Task: estimate the r2SCAN+rVV10 result for the As (01-12)/MoSSe monolayer (S side down) junction.
Answer: unrelaxed work of separation 0.384 J/m², spacing 3.18 Å, work function of the contact 4.51 eV and change of vacuum level on adding the sheet -0.531 eV

Task: estimate the r2SCAN+rVV10 with HSE06 band edges result for the cubic Ar (100)/cubic NaF (100) interface.
Answer: valence offset (film less substrate) -2.66 eV and conduction offset (film less substrate) -1.08 eV

Q: What does r2SCAN+rVV10 with HSE06 band edges give for the tetragonal CaO2 (001)/cubic CaO (100) interface, lattice match 2?
A: The valence offset (film less substrate) is -0.791 eV and the conduction offset (film less substrate) is -0.993 eV.

Q: What does r2SCAN+rVV10 with HSE06 band edges give for the rhombohedral NaScO2 (0001)/hexagonal ZnO (0001)A interface, lattice match 2?
A: The valence offset (film less substrate) is -0.693 eV and the conduction offset (film less substrate) is 2.57 eV.

Q: What does r2SCAN give for an amorphous SiO2–HfO2 dielectric stack incorporating a layer of Mg–Sc–O with cation fractions of 75% Mg and 25% Sc (remark: a learned potential made the glass)?
A: The threshold shift is -0.385 V, the added thickness is 1.62 Å and the energy per cation from its crystalline oxide is 0.106 eV.

Q: What does r2SCAN give for the RhTa/HfO2 interface (remark: a learned potential made the glass; this method failed a lab check: effective work function on HfO₂)?
A: The effective work function is 3.96 eV.

Q: What does r2SCAN+rVV10 with HSE06 band edges give for the cubic RbH (100)/cubic NaBr (100) interface?
A: The valence offset (film less substrate) is 1.32 eV and the conduction offset (film less substrate) is -0.121 eV.

Q: What does r2SCAN+rVV10 give for Ag (111) in contact with BaO (001) (remark: this method failed a lab check: a work of adhesion's change between two substrates)?
A: The work of separation is 0.650 J/m², the work of adhesion (at most twice the metal's surface energy) is 0.646 J/m² and the contact angle is 119 degrees.